Ti2Tl2AsPSe10 (Cm), sheet, 1 layer by rev-vdW-DF2 → electron affinity 4.92 eV
SnTiZrHfS8, sheet by GGA-PBE → electron affinity 5.65 eV
Pb4GeSeTe4 (R3m), (11-20) slab, 6.6 Å film by GGA-PBE → electron affinity 4.05 eV
CrSr3N3 (P6_3/m), (0001) slab, 5.3 Å film by GGA-PBE (remark: doubtful) → electron affinity 1.89 eV
ZrHf3SSe7 (Cm), sheet, 2 layers by HSE06@PBE → electron affinity 4.79 eV
rh-In2O3, (0001) slab, 9.8 Å film by PBE0@PBE → electron affinity 4.60 eV [expt.: In2O3 (Ia-3): electron affinity = 4.5 eV]
AlSb (F-43m), (110) surface, 6.6 Å film by GGA-PBE → electron affinity 4.85 eV [expt.: electron affinity = 3.6 eV (single crystal, (110) face, 300 K)]
Si3GeSn2 (P3m1), (11-20) slab, 4.2 Å film, hydrogen-capped by GGA-PBE → electron affinity 3.10 eV
RbF (Fm-3m), (0 0 1) slab, 10.9 Å film by LDA → electron affinity 0.92 eV
altaite (PbTe), (0 0 1) slab, 13.1 Å film by LDA → electron affinity 3.96 eV [expt.: PbTe (Fm-3m): electron affinity = 4.6 eV]
SrMg2N2 (P-3m1), (11-20) surface, 7.3 Å film by LDA → electron affinity 2.98 eV
ilmenite SnCdO3, (11-20) slab, 8.2 Å film by GGA-PBEsol → electron affinity 5.68 eV
GeBi2Te4, neutral Te vacancy (next to 3 Bi and 3 Ge) in a sheet, under +3% of biaxial strain in its plane, 28-atom cell by HSE06@PBE (remark: doubtful) → electron affinity 4.34 eV
ordered AlAs0.5Sb0.5 (R3m), (11-20) slab, 10.6 Å film by GGA-PBE → electron affinity 4.41 eV
Sn3SSeTe (P3m1), (11-20) slab, 8.5 Å film by HSE → electron affinity 3.55 eV
GaAl2As3 (Imm2), (0 1 0) slab, 6.1 Å film by GGA-PBE → electron affinity 4.83 eV
CdCsBr3 (P6_3/mmc), (10-10) slab, 13.2 Å film by GGA-PBEsol → electron affinity 2.73 eV
ZrO2 (Pca21), (100) surface, 10.5 Å film by HSE06@PBE → electron affinity 3.08 eV [expt.: ZrO2 (phase not stated): electron affinity = 2.5 eV]
ordered Si1.5Ge0.5C (C222_1), (1 1 0) slab, 4.5 Å film by HSE06@PBE (remark: doubtful: the step to a band edge, which was taken from another method's bands, may not hold here) → electron affinity 4.20 eV
CuI (P3m1), sheet, 4 layers by HSE → electron affinity 2.62 eV [expt.: CuI (F-43m): electron affinity = 2.1 eV]
Zn4SSeTe2 (P3m1), (11-20) slab, 4.1 Å film by GGA-PBEsol → electron affinity 2.99 eV
Sb2Te3 (R-3m), sheet, 2 layers by HSE → electron affinity 4.22 eV
2H-Si, (10-10) slab, 6.6 Å film, hydrogen-capped by revTPSS → electron affinity 3.70 eV
Ti2Mo2TeSe7, sheet by HSE (remark: doubtful) → electron affinity 5.59 eV